Simulation summary

Ge(111) with a single bromine atom chemisorbed on each first-layer germanium atom, etch step (*Ge)2GeBr2 → the surface without it + GeBr2(g) (GeBr2 leaving; once the site has reacted with 1 HBr), computational cell spanning 1.25 nm² in the surface plane | r2SCAN+rVV10 (remark: includes the strain of a crowded layer) | Ge-Ge distance at the transition state (a bond that the reaction breaks, shorter of two): 2.97 Å | Ge-Ge distance at the transition state (a bond that the reaction breaks, longer of two): 2.99 Å